DFT results

clean (110) surface of tungsten, Mo(CO)6 adsorbed on a full inhibitor layer of 1,2,4-triazole (bound by triazole → C2H3N3*; 2.7 per nm²), lateral cell area: 1.48 nm² | r²SCAN+rVV10 (remark: not checked against measurements) | molecular E_ads, negative for exothermic adsorption: -0.79 eV
amorphous Si3N4 with 4.3 NH2 and 4.3 NH per nm², hexamethyldisilazane adsorbed, 1.16 nm² cell | r²SCAN+rVV10 (remark: not checked against measurements; one patch of a glass that a learned potential made; the slab has a lower form) | molecular E_ads, negative for exothermic adsorption: -0.81 eV
amorphous HfO₂ with no terminating surface groups, butanethiol adsorbed, lateral cell area: 1.19 nm² | HSE06-D3(BJ)//r²SCAN+rVV10 (remark: not checked against measurements; one patch of a glass that a learned potential made) | molecular E_ads, negative for exothermic adsorption: -1.81 eV
clean (110) surface of molybdenum, tetrakis(dimethylamido)hafnium adsorbed on a full inhibitor layer of trimethoxy(propyl)silane (bound by Si(nPr)(OMe)3 → SiC5H13O2* + CH2O* + ½ H2; 2.0 per nm²), less one molecule per cell,, lateral cell area: 1.54 nm² | optB88-vdW//r²SCAN+rVV10 (remark: not checked against measurements) | molecular E_ads, negative for exothermic adsorption: -0.89 eV
a-Al₂O₃ with an OH site density of 7.2 sites/nm², MoO2Cl2 adsorbed on a full inhibitor layer of 1,2-ethanedithiol (bound by ethanedithiol + OH* → C2H5S2* + H2O; 2.7 per nm²), lateral cell area: 1.11 nm² | optB88-vdW//r²SCAN+rVV10 (remark: not checked against measurements; includes a rearrangement of the surface; one patch of a glass that a learned potential made; the slab has a lower form) | molecular E_ads, negative for exothermic adsorption: -1.10 eV
clean (0001) surface of ruthenium, (2,4-dimethylpentadienyl)(ethylcyclopentadienyl)ruthenium adsorbed on a full inhibitor layer of butanal (bound by butanal → C4H7O* + ½ H2; 3.8 per nm²), less one molecule per cell,, lateral cell area: 1.57 nm² | rev-vdW-DF2//r²SCAN+rVV10 (remark: not checked against measurements) | molecular E_ads, negative for exothermic adsorption: -0.61 eV
amorphous SiO2 with 4.1 OH per nm², MoF6 adsorbed on a full inhibitor layer of bis(dimethylamino)dimethylsilane (bound by SiMe2(NMe2)2 + H* → SiC4H12N* + C2H7N; 2.1 per nm²), less one molecule per cell,, 1.45 nm² cell | r²SCAN+rVV10 (remark: not checked against measurements; its electronic state is in doubt; one patch of a glass that a learned potential made; the reference layer relaxed to a lower form; the slab has a lower form) | molecular E_ads, negative for exothermic adsorption: -0.49 eV
clean (100) surface of TiN, trimethylindium adsorbed, lateral cell area: 1.16 nm² | optB88-vdW//r²SCAN+rVV10 (remark: not checked against measurements) | molecular E_ads, negative for exothermic adsorption: -1.27 eV
clean (0001) surface of cobalt, WF6 adsorbed, lateral cell area: 0.84 nm² | r²SCAN+rVV10 | molecular E_ads, negative for exothermic adsorption: -0.83 eV
hydroxylated monoclinic ZrO2(-111), with 4.5 bridging OH per nm², HfCl4 adsorbed on a full inhibitor layer of trimethoxy(propyl)silane (bound by Si(nPr)(OMe)3 + H* → SiC5H13O2* + CH4O; 2.3 per nm²), less one molecule per cell,, 1.33 nm² cell | r²SCAN+rVV10 (remark: not checked against measurements) | molecular E_ads, negative for exothermic adsorption: -3.21 eV
clean (111) surface of copper, (cyclopentadienyl)tris(dimethylamido)hafnium adsorbed on a full inhibitor layer of benzotriazole (bound by benzotriazole → C6H4N3* + ½ H2; 4.7 per nm²), lateral cell area: 1.48 nm² | optB88-vdW//r²SCAN+rVV10 (remark: not checked against measurements) | molecular E_ads, negative for exothermic adsorption: -0.83 eV
AlN(0001), with NH2 on three in four of the top Al atoms and NH3 on the rest, Mo(C6H6)2 adsorbed, 1.00 nm² cell | HSE06-D3(BJ)//r²SCAN+rVV10 (remark: not checked against measurements; a structure isn't fully relaxed; the polar slab has an unscreened field) | molecular E_ads, negative for exothermic adsorption: -0.60 eV
amorphous TiO2 with 4.1 OH per nm², (benzene)(1,3-cyclohexadiene)ruthenium adsorbed, 1.46 nm² cell | r²SCAN+rVV10 (remark: not checked against measurements; one patch of a glass that a learned potential made) | molecular E_ads, negative for exothermic adsorption: -1.12 eV
a-InGaZnO₄ with an OH site density of 6.9 sites/nm², HfCl4 adsorbed, lateral cell area: 1.16 nm² | optB88-vdW//r²SCAN+rVV10 (remark: not checked against measurements; includes a rearrangement of the surface; one patch of a glass that a learned potential made; the adsorbed molecule has a nearly broken bond; the slab has a lower form) | molecular E_ads, negative for exothermic adsorption: -3.08 eV